With PBEsol, we obtain for Ba2SbTaO6 (R-3) an electron effective mass of 0.46 m_e.
Calculations on Li2AgCl3 (C2/m) with BLYP yield an electron effective mass of 0.46 m_e.
Calculations on CSi3O8 (P3m1) with PBEsol yield an electron effective mass of 0.61 m_e.
With vdW-DF2, we obtain for In2GaAlP4 (R3m) (+2.4% uniaxial strain along [11-20]) an electron effective mass of 0.10 m_e.
With PBE, we obtain for Cu2Ta2O7 (C2) an electron effective mass of 2.69 m_e.
With r²SCAN+rVV10, we obtain for tetragonal CdO2Pb (P4mm) an electron effective mass of 0.60 m_e.
With vdW-DF-cx, we obtain for tetragonal ordered Ba0.5Sr0.5F2 (P4/nmm) an electron effective mass of 0.50 m_e.
With PW91, we obtain for trigonal GaInO6Sc2 (P-3m1) (+1.6% (0001) biaxial strain) an electron effective mass of 0.29 m_e.
With PBEsol, we obtain for orthorhombic BaO6SrZr2 (Pmm2) (-1.5% (001) biaxial strain) an electron effective mass of 0.64 m_e.
Calculations on rhombohedral ClCu3S3Te (R3m) (+2% (0001) biaxial strain) with r2SCAN yield an electron effective mass of 0.36 m_e.
Calculations on monoclinic AlGa3In4N8 (Pm) (shear strain of +1.5% between the [001] and [010] directions) with PBE yield an electron effective mass of 0.07 m_e.
With PBE, we obtain for tetragonal F2N2Sr2Ti (I4/mmm) (remark: doubtful: the gap is so narrow that the bands may be inverted) an electron effective mass of 0.16 m_e.
With r2SCAN, we obtain for Cs4Au6S5 (P31m) (at 0.5 GPa) an electron effective mass of 0.68 m_e.
With PBE, we obtain for orthorhombic AsIn6P5 (Pmm2) (remark: doubtful: the gap is so narrow that the bands may be inverted) an electron effective mass of 0.02 m_e.
With LAK, we obtain for trigonal GeO8Si2Sn (P3) (at 4 GPa) an electron effective mass of 0.54 m_e.
Calculations on orthorhombic GeO4Ti (Cmmm) (in the GeSiO4 lattice) with PBE yield an electron effective mass of 0.66 m_e.
With PBE, we obtain for a sheet of BiSb3S6 (+0.5% uniaxial strain in its plane, at right angles to a shortest lattice vector) an electron effective mass of 0.55 m_e.
With r2SCAN, we obtain for galena (lead sulfide) (at 3 GPa) an electron effective mass of 0.16 m_e. When PbS (Fm-3m) at ambient pressure is measured, the electron mass is 0.1 m_e.
With PBE, we obtain for monoclinic I8SnTi (P2) (remark: doubtful) an electron effective mass of 1.29 m_e.
Calculations on orthorhombic Al2LaLuO6 (Imm2) with PBEsol yield an electron effective mass of 0.84 m_e.
Calculations on rhombohedral C7Si6Sn (R3m) with GFN1-xTB (tight binding) yield an electron effective mass of 0.74 m_e.
With PBEsol, we obtain for trigonal AlN2Y (P3m1) an electron effective mass of 0.31 m_e.
With r²SCAN+rVV10, we obtain for GeO (P4/nmm) an electron effective mass of 0.31 m_e.
With PBE+D3(BJ), we obtain for SnCP2H5I3 (Amm2) an electron effective mass of 0.28 m_e.
Calculations on monoclinic CGe2O6 (C2) with r2SCAN yield an electron effective mass of 0.52 m_e.
With PBE, we obtain for monoclinic BiGaN4Sc2 (C2/m) an electron effective mass of 0.83 m_e.
With PBE, we obtain for tetragonal cadmium diphosphide (CdP2) (I4_122) (shear strain of +4.5% between the [110] and [001] directions) an electron effective mass of 0.31 m_e.
With r2SCAN, we obtain for MgCd2ZnSe4 (R3m) an electron effective mass of 0.13 m_e.
Calculations on orthorhombic NbO6Pb2Sc (Amm2) with PBEsol (remark: doubtful) yield an electron effective mass of 1.02 m_e.
Calculations on monoclinic AlGaO3 (Cm) (-0.75% (100) biaxial strain) with PBE yield an electron effective mass of 0.32 m_e.
With r2SCAN, we obtain for trigonal ordered Mg0.5Zn0.5O (P3m1) an electron effective mass of 0.28 m_e.
Calculations on Lu3CuS3Te2 (P-62m) (-1.5% biaxial strain in the (10-10) plane) with PBEsol+D3 (remark: doubtful) yield an electron effective mass of 0.60 m_e.